DFT results

When interstitial Co in β-Ga2O3 (space group C2/m) is calculated with r²SCAN with HSE06 band edges (remark: further charges may be stable), the PL FWHM (300 K, electron capture, initial charge +3) is 0.62 eV.
When the (21-31) surface of Hg (space group P6/mmm) (ending in Hg over Hg and Hg) is calculated with DFT (r2SCAN), the half the trace of the surface stress tensor (tensile positive) is 0.0 N/m.
When Cl incorporated on the O sublattice (ClO) in C$_{18}$H$_{15}$CrNO$_{3}$ (space group P$\bar{1}$) (2i position, fractional coordinates 0.41, 0.1, 0.03) is calculated with r²SCAN+rVV10 with HSE06 band edges, the (1+/0) CTL above the VBM is 1.51 eV, the (1+/0) CTL below the CBM is 2.47 eV, the (0/1-) CTL above the VBM is 3.41 eV and the (0/1-) CTL below the CBM is 0.57 eV.
When Fe incorporated on the In sublattice (FeIn) in BiInSe$_{3}$ (space group R3m) (in the growth limit that most favours this defect) is calculated with r²SCAN+rVV10 with HSE06 band edges, the formation energy in the +1 charge state with the Fermi level at the valence band maximum is 0.76 eV, the formation energy in the 0 charge state with the Fermi level at the valence band maximum is 0.67 eV, the formation energy in the -1 charge state with the Fermi level at the valence band maximum is 1.30 eV and the formation energy in the -2 charge state with the Fermi level at the valence band maximum is 2.72 eV.
We ran hybrid DFT (HSE06) on the La-Mg pair (LaZr–MgHf) in ordered Hf$_{0.5}$Zr$_{0.5}$O$_{2}$ (space group Pc) (chemically ordered alloy) (remark: the host may rearrange around La_Zr–Mg_Hf(-1)) and found that its metastable (1-/2-) CTL above the VBM is 1.92 eV and its metastable (1-/2-) CTL below the CBM is 3.66 eV.
We ran r²SCAN+rVV10 with HSE06 band edges on O incorporated on the Sb sublattice (OSb) in Ga$_{4}$GeSb$_{2}$Te (space group I$\bar{4}$2m) (in the growth limit that most favours this defect) and found that its midgap formation energy is 2.30 eV.
We ran DFT (r2SCAN) on the (111) surface of Th3Tl5 (space group Cmcm) (ending in Tl over Tl and Th) and found that its surface energy per unit area is 0.87 J/m².
When Cl incorporated on the S sublattice (ClS) in AgCu$_{2}$PS$_{4}$ (space group Pmn2$_{1}$) (at (0.22, 0.66, 0.63) on the 4b Wyckoff position) is calculated with r²SCAN with HSE06 band edges, the number of unpaired electrons in the +1 charge state is 0.00, the number of unpaired electrons in the 0 charge state is 1 and the number of unpaired electrons in the -1 charge state is 0.00.
We ran hybrid DFT (HSE06) on the H-H pair (H$_{\mathrm{i}}$–H$_{\mathrm{i}}$) in wurtzite AlN (space group P6$_{3}$mc) (remark: shallow levels aren't counted) and found that its q$_{max}$ (most positive stable charge) is 2 e and its lowest stable charge state is -2 e.
We ran DFT (r2SCAN) on La$_{2}$Ni$_{7}$(01$\bar{1}$2) surface (space group R$\bar{3}$m) (terminated by La over 2 Ni) and found that its workfunction is 2.93 eV.
When a vacancy on the S sublattice (VS) in beta-GaS is calculated with r²SCAN+rVV10 with HSE06 band edges, the full width at half maximum of the emission band at 300 K for hole capture at charge -1 is 0.36 eV.
We ran DFT (r2SCAN) on the (111) surface of Lu2Ta2O7 (space group Fd-3m) (ending in 3 O over LuTa3) and found that its workfunction is 3.37 eV.
When TiVP(100) surface (space group Pnma) (terminated by a half-occupied layer of P over V) is calculated with DFT (r2SCAN), the workfunction is 4.53 eV.
When a vacancy on the O sublattice (VO) in CaSnO$_{3}$ (space group Pnma) (Wyckoff 8d, x = 0.2, y = 0.55, z = 0.7) is calculated with r²SCAN with HSE06 band edges, the ZPL position for hole capture by a center of charge +1 is 2.86 eV, the lattice relaxation energy for hole capture by the +1 charge state is 1.07 eV, the average phonon energy for hole capture in charge state +1 is 47 meV, the Huang–Rhys factor (lower bound) for hole capture in the +1 charge state is 22.6, the classical hole capture barrier from the configuration coordinate diagram (initial charge +1) is 0.75 eV and the peak emission energy E$_{em}$ for hole capture at charge +1 (if radiative) is 1.79 eV.
When marcasite-type OsAs$_{2}$(101) surface (terminated by As over Os, from the bulk band edges) is calculated with hybrid DFT (HSE06), the E$_{vac}$ − E$_{VBM}$ is 5.19 eV.
We ran DFT (r2SCAN) on YFeNi$_{4}$(110) surface (space group Cmmm) (terminated by Ni over FeNi) and found that its workfunction is 4.72 eV.
When Cu vacancy in CuCdGaS3 (space group Cm) (in the growth that favours it most) is calculated with r²SCAN with HSE06 band edges (remark: further charges may be stable), the formation energy in the 0 charge state with the Fermi level at the valence band maximum is 0.55 eV and the formation energy in the -1 charge state with the Fermi level at the valence band maximum is 0.74 eV.
When In$_{2}$Cr$_{3}$F$_{8}$(001) surface (space group P$\bar{1}$) (terminated by In over F, from the bulk band edges) is calculated with r²SCAN+U+rVV10, the conduction band minimum below the vacuum level is 2.94 eV.
We ran DFT (r2SCAN) on YPd$_{2}$Ga$_{3}$(0001) surface (space group P6/mmm) (terminated by a half-occupied layer of Ga over YPd$_{2}$) and found that its change in distance of the outermost Ga atoms from the slab midplane on relaxation is -0.21 Å.
We ran r²SCAN+rVV10 on La$_{3}$Au$_{3}$Sb$_{4}$(100) surface (space group I$\bar{4}$3d) (terminated by a half-occupied layer of La$_{2}$Au$_{2}$ over 2 Sb) and found that its change in distance of the outermost La atoms from the slab midplane on relaxation is -0.40 Å and its change in distance of the outermost Au atoms from the slab midplane on relaxation is -0.60 Å.
We ran hybrid DFT (HSE06) on vanadium incorporated on the Ta sublattice in wolframite-type GaTaO$_{4}$ (remark: further charges may be stable) and found that its (1-/2-) CTL above the VBM is 3.51 eV, its (1-/2-) CTL below the CBM is 1.68 eV, its (2-/3-) CTL above the VBM is 5.13 eV and its (2-/3-) CTL below the CBM is 0.05 eV.
We ran DFT (r2SCAN) on LaNi$_{2}$Sn$_{2}$(001) surface (space group I4/mmm) (terminated by Sn over 2 Ni and, on the other side, terminated by La over Sn) and found that its average surface energy is 1.05 J/m² and its mean surface stress (f$_{xx}$ + f$_{yy}$)/2 (tension positive) is 0.1 N/m.
When the (110) surface of Cd7ZnTe8 (space group F-43m) (ending in Te over half a plane of Cd4Te2 and Cd3ZnTe4) is calculated with r²SCAN+rVV10, the surface energy per unit area is 0.46 J/m².
We ran r²SCAN with HSE06 band edges on interstitial H in ZnMo2O7 (space group P21) and found that its (1+/0) CTL above the VBM is 3.48 eV, its (1+/0) CTL below the CBM is 1.37 eV, its (0/1-) CTL above the VBM is 4.57 eV and its (0/1-) CTL below the CBM is 0.28 eV.